## pristine amorphous Al2O3 surface, recoil ejection of O from the surface, outermost surface O, 2-fold coordinated to Al, kicked straight out along the normal, lateral cell area 1.11 nm², 0 K
r²SCAN molecular dynamics results
remark: not checked against measurements; a learned potential made the glass
est. post-escape outward K.E. of O (recoil energy 11.21 eV): 0.32 eV
est. post-escape outward K.E. of O (recoil energy 11.58 eV): 1.01 eV
est. post-escape outward K.E. of O (recoil energy 12.33 eV): 2.19 eV

## initially bare cubic TaN(100), then modified (N replaced by O: 1.3 per nm²), recoil ejection of O from the surface, O knocked outward at 0° to the surface normal, no atom higher, 1 O-Ta bond to the substrate, 0.77 nm² supercell at 0 K
r²SCAN molecular dynamics results
remark: not checked against measurements
est. post-escape outward K.E. of O (recoil energy 9.049 eV): 0.10 eV
est. post-escape outward K.E. of O (recoil energy 12.59 eV): 3.79 eV